First-principles data

Formula; Symmetry; Case; Method; Remark; Result
BaRu2Ge2; Fddd; +3% biaxial strain in the (010) plane, other dimensions held; PBEsol+DMFT; -; "max. long-lived d moment (PM state) 0.042 μB; max. instantaneous d moment 1.445 μB; mass enhancement factor 1.141"
C2CrN2V3; P-6m2; -; PBEsol+DMFT; -; "max. long-lived d moment (PM state) 0.247 μB; max. instantaneous d moment 1.877 μB; mass enhancement factor 1.326"
manganese(III) sulfide; R-3c; -; PBEsol+DMFT; -; "max. long-lived d moment (PM state) 3.115 μB; max. instantaneous d moment 3.420 μB"
NiPd3; P4/nmm; -; PBEsol+DMFT; -; "max. long-lived d moment (PM state) 0.576 μB; max. instantaneous d moment 1.070 μB; mass enhancement factor 1.733"
GeSeTi; P4/nmm; -0.5% uniaxial strain along [100]; PBEsol+DMFT; -; "max. long-lived d moment (PM state) 0.063 μB; max. instantaneous d moment 1.573 μB; mass enhancement factor 1.153"
Au8NbW; P4/m; on the lattice of NbWPd8; PBEsol+DMFT; -; "max. long-lived d moment (PM state) 0.413 μB; max. instantaneous d moment 1.807 μB; mass enhancement factor 1.103"
La3Ni2N3P2; I4/mmm; -; PBEsol+DMFT; -; "max. long-lived d moment (PM state) 0.019 μB; max. instantaneous d moment 0.782 μB; mass enhancement factor 1.027"
CoGe4; P3_121; -; PBEsol+DMFT; -; "max. long-lived d moment (PM state) 0.000 μB; max. instantaneous d moment 1.363 μB; mass enhancement factor 1.107"
Co4NiAg3; R-3m; -; PBEsol+DMFT; -; "max. long-lived d moment (PM state) 1.497 μB; max. instantaneous d moment 1.817 μB; mass enhancement factor 5.520"
Ag6MnTi; P4/mmm; -; PBEsol+DMFT; -; "max. long-lived d moment (PM state) 3.847 μB; max. instantaneous d moment 3.894 μB"
B2Fe5Hf; Immm; -; PBEsol+DMFT; -; "max. long-lived d moment (PM state) 1.447 μB; max. instantaneous d moment 2.158 μB"
Sc3CoPt2; P4/mmm; -1.5% biaxial strain in the (001) plane; PBEsol+DMFT; -; "max. long-lived d moment (PM state) 0.426 μB; max. instantaneous d moment 1.463 μB; mass enhancement factor 1.367"
Al4Au3Co; P-3m1; -; PBEsol+DMFT; -; "max. long-lived d moment (PM state) 0.135 μB; max. instantaneous d moment 1.321 μB; mass enhancement factor 1.137"
Ni5Au3; Cmmm; -; PBEsol+DMFT; -; "max. long-lived d moment (PM state) 0.446 μB; max. instantaneous d moment 1.030 μB; mass enhancement factor 2.930"
Ni2Si2Zr; I4/mmm; -2% biaxial strain in the (100) plane; PBEsol+DMFT; -; "max. long-lived d moment (PM state) 0.055 μB; max. instantaneous d moment 0.961 μB; mass enhancement factor 1.127"
Co3Ni2; P-3m1; -; PBEsol+DMFT; -; "max. long-lived d moment (PM state) 0.749 μB; max. instantaneous d moment 1.607 μB; mass enhancement factor 2.084"
CoNiPt2; P-1; -; PBEsol+DMFT; -; "max. long-lived d moment (PM state) 1.408 μB; max. instantaneous d moment 1.841 μB; mass enhancement factor 2.553"
AlFeMnRu; F-43m; -; PBEsol+DMFT; not the ground state; "max. long-lived d moment (PM state) 2.589 μB; max. instantaneous d moment 2.980 μB"
C2N3SiTi4; R3m; -; PBEsol+DMFT; -; "max. long-lived d moment (PM state) 0.204 μB; max. instantaneous d moment 1.511 μB; mass enhancement factor 1.193"
CuSb3Ti2; P-4m2; -; PBEsol+DMFT; -; "max. long-lived d moment (PM state) 0.241 μB; max. instantaneous d moment 1.665 μB; mass enhancement factor 1.205"
O6RuSr2Ti; P4/mmm; P4/mmm order with 67% unlike pairs; PBEsol+DMFT; -; "max. long-lived d moment (PM state) 1.113 μB; max. instantaneous d moment 1.812 μB; mass enhancement factor 2.497"
FePd3; P4/mmm; -; PBEsol+DMFT; -; "max. long-lived d moment (PM state) 2.970 μB; max. instantaneous d moment 3.081 μB"
Mn2Ga3; P-3m1; -; PBEsol+DMFT; -; "max. long-lived d moment (PM state) 1.848 μB; max. instantaneous d moment 2.586 μB"
Fe6InSb; P4/mmm; +1.2% biaxial strain in the (001) plane; PBEsol+DMFT; -; "max. long-lived d moment (PM state) 2.039 μB; max. instantaneous d moment 2.444 μB"